First-principles data

GGA-PBEsol gives rhombohedral ordered ZnSe₀.₈₇₅Te₀.₁₂₅ (#160) (uniaxial [0001] strain of -1.5%) a hole conductivity effective mass (directional harmonic mean) of 0.281 m_e, an elastic strain energy of 1.641 meV/atom and a uniaxial tensile stress (negative in compression) of -1.448 GPa. GGA-PBEsol gives Sc4O3Se3 (P2/m) (remark: doubtful: the gap is so narrow that the bands may be inverted) a hole conductivity effective mass (directional harmonic mean) of 0.993 m_e. GGA-PBE predicts that monoclinic ordered LiTa₀.₅Nb₀.₅O₃ (#5) (uniaxial [010] strain of +0.5%) has a hole conductivity effective mass (directional harmonic mean) of 1.545 m_e, an elastic strain energy of 0.076 meV/atom and a uniaxial tensile stress (negative in compression) of 0.776 GPa. DFT-LDA gives monoclinic Br₂NbSe₂ (#12) a hole conductivity effective mass (directional harmonic mean) of 1.636 m_e. GGA-PBEsol predicts that monoclinic C₃K₂La₂O₁₂Si (#6) ((001) plane strained biaxially by +2.25%) (remark: doubtful) has a hole conductivity effective mass (directional harmonic mean) of 2.598 m_e. GGA-PBEsol gives monoclinic MnTe₂Zn (#8) (remark: doubtful) a hole conductivity effective mass (directional harmonic mean) of 0.393 m_e. GGA-PBEsol predicts that rhombohedral ordered Sn₁.₅Ge₁.₅N₄ (#146) (remark: doubtful) has a hole conductivity effective mass (directional harmonic mean) of 1.699 m_e. GGA-PBE gives tetragonal ordered SrHf₀.₅Ti₀.₅O₃ (#123) ((110) plane strained biaxially by +4.5%) a hole conductivity effective mass (directional harmonic mean) of 1.431 m_e, an elastic strain energy of 53.34 meV/atom and a mean biaxial stress (tension positive) of 13.05 GPa. PW91 predicts that orthorhombic GeO₆Si₂ (#21) (remark: doubtful) has a hole conductivity effective mass (directional harmonic mean) of 2.901 m_e. revPBE predicts that tetragonal O₆PbSr₂Ti (#123) has a hole conductivity effective mass (directional harmonic mean) of 1.394 m_e. GGA-PBE gives rhombohedral GeO₃Sr (#155) (at 20 GPa) (remark: doubtful) a hole conductivity effective mass (directional harmonic mean) of 2.072 m_e. GGA-PBE predicts that tetragonal ordered Ge₀.₂₅Si₀.₇₅O₂ (#115) (at 9 GPa) (remark: doubtful) has a hole conductivity effective mass (directional harmonic mean) of 1.786 m_e. GGA-PBEsol gives monoclinic BaSeTe (#9) (remark: doubtful) a hole conductivity effective mass (directional harmonic mean) of 1.069 m_e. r²SCAN gives Ca2TiSnO6 (P4/mmm) (at 6 GPa) (remark: doubtful) a hole conductivity effective mass (directional harmonic mean) of 1.102 m_e. GGA-PBEsol predicts that orthorhombic Al₅As₆Ga (#25) has a hole conductivity effective mass (directional harmonic mean) of 0.207 m_e. GGA-PBEsol predicts that monoclinic ordered Mg₂Cd₀.₅Zn₀.₅As₂ (#6) has a hole conductivity effective mass (directional harmonic mean) of 0.319 m_e. rev-vdW-DF2 gives orthorhombic perovskite O₃SrZr (#62) (uniaxial [010] strain of +1.5%) (remark: doubtful) a hole conductivity effective mass (directional harmonic mean) of 7.162 m_e. r²SCAN predicts that Cd3ZnTe2Se2 (Amm2) (-3.6% uniaxial strain along [001], other dimensions held) has a hole conductivity effective mass (directional harmonic mean) of 0.238 m_e, an elastic strain energy of 8.350 meV/atom and a uniaxial tensile stress (negative in compression) of -2.265 GPa. Experiment gives unstrained Bi2Te3 (R-3m) a hole mass of 0.2 m_e (300 K). PBE+D3(BJ) gives Bi2Te3 (R-3m) (-1.5% biaxial strain in the (0001) plane) a hole conductivity effective mass (directional harmonic mean) of 0.057 m_e, an elastic strain energy of 3.368 meV/atom and a mean biaxial stress (tension positive) of -1.031 GPa. MS2 predicts that a sheet of MoTe2 (+0.5% biaxial strain in its plane) has a hole conductivity effective mass (directional harmonic mean) of 0.664 m_e, an elastic strain energy of 0.586 meV/atom and a mean normal membrane stress (tension positive) of 0.547 N/m. mBJ gives orthorhombic ordered In₀.₂₅Al₀.₇₅P₀.₅As₀.₅ (#25) (biaxially strained by +3% in the (010) plane, cell otherwise fixed) a hole conductivity effective mass (directional harmonic mean) of 0.314 m_e. GLLB-SC gives monoclinic ordered MoS₀.₂₅Se₁.₅Te₀.₂₅ (#6) a hole conductivity effective mass (directional harmonic mean) of 1.094 m_e. MS2 predicts that a sheet of Sc2SeTe2 has a hole conductivity effective mass (directional harmonic mean) of 0.221 m_e. GGA-PBE gives tetragonal CuGeInS₄ (#82) ((001) plane strained biaxially by +2.4%) (remark: doubtful) a hole conductivity effective mass (directional harmonic mean) of 1.274 m_e. PBE+D3(BJ) predicts that orthorhombic ordered MoS₁.₅Te₀.₅ (#44) has a hole conductivity effective mass (directional harmonic mean) of 2.617 m_e. GGA-PBEsol gives monoclinic ordered Ge₁.₅Si₁.₅N₄ (#5) ((001) plane strained biaxially by -0.8%) (remark: doubtful) a hole conductivity effective mass (directional harmonic mean) of 1.431 m_e. GGA-PBEsol predicts that ZrSn2S6 (C2/m) has a hole conductivity effective mass (directional harmonic mean) of 1.086 m_e. vdW-DF gives layered Li₂MnO₃ (#12) ((001) plane strained biaxially by -1.5%) (remark: doubtful) a hole conductivity effective mass (directional harmonic mean) of 3.734 m_e. GLLB-SC gives Li3PS4 (I-42m) (+1.5% biaxial strain in the (110) plane) (remark: doubtful) a hole conductivity effective mass (directional harmonic mean) of 1.823 m_e. LAK predicts that monoclinic AlO₃Sc (#8) (uniaxial [100] strain of -2.4%) (remark: doubtful) has a hole conductivity effective mass (directional harmonic mean) of 1.570 m_e. r²SCAN gives delafossite AgN₂Ta (#166) ((11-20) plane strained biaxially by -0.5%) a hole conductivity effective mass (directional harmonic mean) of 0.347 m_e, an elastic strain energy of 1.049 meV/atom and a mean biaxial stress (tension positive) of -2.274 GPa. WC predicts that KLaTi2O6 (Amm2) has a hole conductivity effective mass (directional harmonic mean) of 1.357 m_e.